First-principles data

HBr adsorbed on fluorinated bixbyite In2O3(111), with 3.4 bridging F per nm² (coverage 0.56 per nm², intact) was studied in HSE06-D3//r2SCAN+rVV10 (remark: not checked against measurements; at best metastable, as a reacted form is lower in r2SCAN+rVV10), where its adsorption energy E_ads (negative = exothermic) equals -0.55 eV. SiHCl3/Si(100)-(2×1)-H (one H bonded to each dimer atom) (adsorbed as the whole molecule, 0.85 per square nanometre) was studied in r2SCAN+rVV10 (remark: not checked against measurements), where its adsorption energy E_ads (negative = exothermic) equals -0.30 eV. Within r2SCAN+rVV10, ZnEt2 adsorbed on 4H-SiC(0001), with one H on each top Si atom (coverage 0.64 per nm², intact) (remark: not checked against measurements) is found to have an adsorption energy E_ads (negative = exothermic) of -0.38 eV. Within r2SCAN+rVV10, SiH4 adsorbed on Ir(111), with a quarter layer of O in fcc hollows (2×2) (coverage 0.98 per nm², intact) (remark: not checked against measurements; at best metastable, as a reacted form is lower in r2SCAN+rVV10) is found to have an adsorption energy E_ads (negative = exothermic) of -0.31 eV. 1,2,4-triazole adsorbed on amorphous SiO2 with 4.1 F per nm² (coverage 0.69 per nm², intact) was studied in r2SCAN+rVV10 (remark: not checked against measurements; one small patch, and a learned potential made the glass; the surface is metastable, as it has a lower form), where its adsorption energy E_ads (negative = exothermic) equals -0.64 eV. HBr on bare La2O3(0001) in its hexagonal polymorph (adsorbed as the whole molecule, 0.83 per square nanometre) was studied in r2SCAN+rVV10 (remark: not checked against measurements; at best metastable, as a reacted form is lower in r2SCAN+rVV10), where its adsorption energy E_ads (negative = exothermic) equals -0.32 eV. Within rev-vdW-DF2, cyclohexene adsorbed on bare Cu(111) (adsorbed as the whole molecule, 1.14 per square nanometre) (remark: the same calculation in r2SCAN+rVV10 missed its lab check) is found to have an adsorption energy E_ads (negative = exothermic) of -0.61 eV. Within RPBE//rev-vdW-DF2, adsorbed MoOBr4 on silicon-terminated MoSi2(10-11) (hexagonal polymorph) (remark: the same calculation in rev-vdW-DF2 missed its lab check; the surface itself rearranges) is found to have an E_ads (negative if bound) of -1.50 eV and an energy of formation from Mo(s), HBr(g), H2O(g) and H2(g) of -2.45 eV. Within ωB97M-V//r2SCAN+rVV10, trisilylamine adsorbed on fluorinated monoclinic HfO2(001), with 7.6 bridging F per nm² (adsorbed as the whole molecule, 0.95 per square nanometre) (remark: not checked against measurements; one of several forms of this termination; the surface is metastable, as it has a lower form; at best metastable, as a reacted form is lower in r2SCAN+rVV10) is found to have an adsorption energy E_ads (negative = exothermic) of -1.05 eV. Within rev-vdW-DF2, HBr adsorbed on Mo(110) precovered with 6.2 Br per nm² (1.12 nm² cell) (remark: this method missed its lab check on clean surfaces) is found to have an E_ads (negative if bound) of -0.46 eV and a change in adsorption energy relative to the clean surface (positive = weaker binding) of 0.06 eV. Ti(NEt2)4 adsorbed on hydroxylated α-Al2O3(0001), with 15.3 bridging OH per nm² (coverage 0.73 per nm², intact) was studied in RPBE-D3//r2SCAN+rVV10 (remark: not checked against measurements), where its adsorption energy E_ads (negative = exothermic) equals -1.32 eV. Within optB88-vdW//rev-vdW-DF2, AlFI2 on Al/Ir-terminated IrAl(110) (remark: the same calculation in rev-vdW-DF2 missed its lab check; some starts fell apart, so it may be short-lived) is found to have an E_ads (negative if bound) of -3.09 eV and an energy of formation from Al(s), HF(g), HI(g) and H2(g) of -6.40 eV. SiF4 on Si/Ti-terminated Ti5Si3(0001) was studied in RPBE//rev-vdW-DF2 (remark: the same calculation in rev-vdW-DF2 missed its lab check; the program warned about an electronic state), where its E_ads (negative if bound) equals -0.56 eV and its formation energy relative to HF(g), SiH4(g) and H2(g) equals -5.19 eV. Within ωB97M-V//r2SCAN+rVV10, ClF3 on AlN(0001) terminated by a 3:1 mix of NH2 and NH3 on the top Al atoms (adsorbed as the whole molecule, 1.00 per square nanometre) (remark: not checked against measurements; the slab has an unscreened polarization field; at best metastable, as a reacted form is lower in r2SCAN+rVV10) is found to have an adsorption energy E_ads (negative = exothermic) of -0.43 eV. Within rev-vdW-DF2//r2SCAN+rVV10, MgCp2 adsorbed on bare Ge(100), with buckled dimers (p(2×2)) (adsorbed as the whole molecule, 0.78 per square nanometre) (remark: the same calculation in r2SCAN+rVV10 missed its lab check; partly dissociated, with a bond stretched by over 18%) is found to have an adsorption energy E_ads (negative = exothermic) of -1.09 eV. SiF4 on clean Cu2O(111) (adsorbed as the whole molecule, 0.81 per square nanometre) was studied in RPBE-D3//r2SCAN+rVV10 (remark: not checked against measurements; distant slab atoms move, so it may depend on the cell's size; the surface is metastable, as it has a lower form), where its adsorption energy E_ads (negative = exothermic) equals -0.53 eV.